1. Bi₄Co₆Li in #187: GGA-PBEsol (remark: doubtful) mean atomic volume 17.1 Å^3/atom
2. ordered Cd₀.₅Hg₀.₅S in #166: MACE-MPA-0 (machine-learned potential) mean atomic volume 21.5 Å^3/atom
3. SnPTe₃ in #12: rev-vdW-DF2 mean atomic volume 33.2 Å^3/atom
4. NiSiAs in #216: GGA-PBEsol mean atomic volume 14.9 Å^3/atom
5. GaLiAsCl in #24, biaxially strained by +1% in the (010) plane: PET-MAD-S 1.6+D3(BJ) (machine-learned potential) mean atomic volume 22.4 Å^3/atom
6. ordered Ge₀.₂₅Si₀.₇₅ in #31, biaxially strained by -1.5% in the (001) plane: GFN1-xTB (tight binding) mean atomic volume 22.2 Å^3/atom
7. SnAl in #187: PBE+D3(BJ) mean atomic volume 24.3 Å^3/atom
8. BiHfBaNaO₆ in #119: r²SCAN mean atomic volume 14.2 Å^3/atom